We ran r²SCAN on hexagonal HfTiNbSnB5 (space group P-6m2, No. 187) and found that its formation energy is -0.84 eV/atom.
We ran r²SCAN on tetragonal RbZr2N3 (space group I4/mmm, No. 139) and found that its net magnetic moment is 0.00 μB/atom.
We ran r²SCAN on the (11-1) surface plane of monoclinic NaCu2VO4 (space group C2/c, No. 15) and found that its surface energy is 0.37 J/m2.
When the (01-12) surface plane of trigonal CuScHf2N4 (space group P-3m1, No. 164) is calculated with r²SCAN, the surface energy is 1.47 J/m2.
We ran RPBE on full-Heusler Co2HfSi (compare: mixture) and found that its volume in RPBE is 13.52 Å³ per atom, its formation energy in RPBE is -0.521 eV per atom and its largest moment on an atom in RPBE is 1.07 μB.
When InAlSiS4 (space group I222) is calculated with PBEsol, the volume is 24.3 Å³/atom.
We ran r²SCAN+rVV10 on orthorhombic Ba2CaH6 (space group Pnma, No. 62) and found that its bulk modulus is 36 GPa.
We ran r²SCANh on Ca7PtGe16O40 (space group Pm) and found that its calculated band gap is 2.51 eV.
We ran r²SCAN on rhombohedral MgThGe3O9 (space group R-3, No. 148) and found that its bulk modulus is 195 GPa.
When orthorhombic RaSmCdPSe2 (space group Pnma, No. 62) is calculated with r²SCAN, the electronic permittivity by r2SCAN is 7.76.
We ran r²SCAN on hexagonal RuOsB2 (space group P-6m2, No. 187) and found that its formation energy is -0.31 eV/atom.
We ran r²SCAN on orthorhombic Y3Pa3Ge2Si9 (space group Imm2, No. 44) and found that its net magnetic moment is 0.00 μB/atom.
When Y2MnIr5B2 (space group P4/mbm) is calculated with r²SCAN, the largest atomic moment is 3.92 μB, the magnetisation is 0.00 T, the size of the spin polarisation at Fermi level is 0.00 % and the lead of parallel spins over the best other order is -11 meV per magnetic atom.
We ran r²SCAN on the (102) surface plane of tetragonal Cu3SnS4 (remark: on (102), nearest to S and Sn) and found that its barrier to splitting adsorbed H2O in r2SCAN is 0.64 eV, its transition-state energy for splitting H2O in r2SCAN is -0.32 eV and its energy of H2O's fragments side by side in r2SCAN is -0.45 eV.
When hexagonal BeZn3 (space group P6_3/mmc, No. 194) is calculated with r²SCAN+rVV10, the bulk modulus is 97 GPa.
When FeAlO3 (space group C2/m) is calculated with r²SCAN+U, the formation energy is -2.50 eV/atom.
When hexagonal Ta7Nb12N20 (space group P6_3/mmc, No. 194) is calculated with r²SCAN, the volume is 10.9 Å³/atom.
We ran r²SCAN on tetragonal WP2O7 (space group I-42d, No. 122) and found that its bulk modulus is 103 GPa.
We ran r²SCANh on orthorhombic CaUZr22O24N16 (space group Pmm2, No. 25) and found that its calculated least direct gap is 3.00 eV, its calculated band gap with spin-orbit coupling is 2.74 eV, its density is 5.22 g/cm³ and its energy above competing phases is 15 meV/atom.
When CrAs (space group P63/mmc) is calculated with r²SCAN+rVV10, the density is 6.38 g/cm³, the energy above competing phases is -106 meV/atom, the cohesive energy is 3.82 eV/atom and the states at Fermi level is 0.32 per eV per atom. Experimentally, CrAs (B31 (MnP type), Pnma) has a density of 6.81 g/cm³.
We ran r²SCAN+U+rVV10 on monoclinic Cu2Ge3O8 (space group C2/m, No. 12) and found that its volume is 10.6 Å³/atom.
We ran r²SCAN+rVV10 on Zr5TiO12 (space group Pc) and found that its density is 5.59 g/cm³ and its cohesive energy is 7.55 eV/atom.
When monoclinic Na2Ti9N12 (space group C2/m, No. 12) is calculated with PBEsol, the bulk modulus is 152 GPa.
We ran r²SCAN on orthorhombic Ir5PtBeZnAl4 (space group Imm2, No. 44) and found that its density is 14.13 g/cm³, its energy above competing phases is 49 meV/atom, its cohesive energy is 5.95 eV/atom and its states at Fermi level is 0.13 per eV per atom.